Computed values

r2SCAN+rVV10 run on Y4Bi2PTe (P2/m, #10) finished: density of states at the Fermi energy including spin-orbit interaction = 0.28 per eV per atom